Computed values

At the HSE06 level, α-Zn3P2 [P42/nmc, tetragonal] shows a theoretical band-gap energy of 1.16 eV. In experiments on it, the band gap is 1.5 eV.

According to HSE06, cubic Bi4 Si3 [P-43m, cubic] (under an applied pressure of 2 GPa) has a theoretical band-gap energy of 0.31 eV.

At the r2SCAN level, rhombohedral Ag2 La4 Mg1 Zn1 [R-3m, rhombohedral] (uniaxial strain ε = +0.5% along [0001]) shows a volume of 28.4 Å³ per atom.

At the HSE06 level, tetragonal Fe2 Nb3 W1 [P4/mmm, tetragonal] (ferromagnetic) shows a total magnetic moment per atom of 0.45 Bohr magnetons per atom.